compound  symmetry  case  theory  result
monoclinic Cd2Pt3O8  C2/m, no. 12  temperature: 300  Boltzmann equation in PET-MAD, on a structure that the potential relaxed and DFT didn't  ratio of coherences' conductivity κC to total lattice thermal conductivity at 300 K (Boltzmann equation, machine-learned force field) 2 %; proportion of heat-carrying phonon scattering due to 4-phonon interactions at 300 K (Peierls-Boltzmann equation, machine-learning force field) 7 %; κ-weighted median phonon MFP (MLIP, BTE, 300 K) 71.4 nm
tetragonal Be2B  P4/nmm, no. 129  -  r²SCAN  calculated VBM–CBM gap 0.00 eV
double perovskite Cs2KBiF6  -  -  HSE06  calculated minimum direct energy gap 6.51 eV
tetragonal HgTh2N2Te2  P-4m2, no. 115  -  HSE06  average volume per atom 24.9 Å^3/atom
orthorhombic LaNiIn4  Cmcm, no. 63  -  r²SCAN  crystal density 7.91 g/cc; decomposition energy (negative if stable) -26 meV/atom; cohesive energy Ec 3.52 eV per atom; N(EF) 0.37 per eV per atom
hexagonal SrP  P-62m, no. 189  -  r2SCAN+rVV10  magnetization M 0.00 μB/atom
rock-salt ScSe  Fm-3m  -  anisotropic Eliashberg theory in PBEsol  superconducting critical temperature Tc (anisotropic Migdal–Eliashberg) 8.4 K
tetragonal CsLiCl2  P4/nmm, no. 129  -  r2SCAN+rVV10, Reuss's bound at 300 K  bulk modulus in the Reuss approximation at T = 300 K from the r2SCAN meta-GGA 18.3 GPa
monoclinic TlBa2BiS4  P2/c, no. 13  -  HSE06  calculated minimum direct energy gap 2.32 eV
orthorhombic Na7CdPb  F222, no. 22  -  r²SCAN  width of the spectral range with hyperbolic behavior 0.00 eV; C* 2; L* 89; CIELAB red–green component 0.00; b* 2; minimum principal-axis plasma energy ħω_p,min 2.69 eV
monoclinic CsTaB2O6  Cm, no. 8  -  HSE06  formation enthalpy -2.68 eV per atom
rhombohedral Ca2Pd3Al  R-3m, no. 166  -  r²SCAN  300 K resistivity of 8-nm-wide square nanowires calculated with the r²SCAN functional 21.7 micro-ohm cm
hexagonal Li2BaSrBi2  P-6m2, no. 187  -  r2SCAN+rVV10  crystal density 5.86 g/cc; decomposition energy (negative if stable) 6 meV/atom; cohesive energy Ec 3.10 eV per atom
Sc3Ti2N5  R-3m  -  r²SCAN  magnetization M 0.00 μB/atom
trigonal Lu2O2Te  P-3m1, no. 164  -  r²SCAN  average volume per atom 18.0 Å^3/atom
tetragonal Li2HgSnSe4  I-42m, no. 121  -  r2SCAN+rVV10  magnetization M 0.00 μB/atom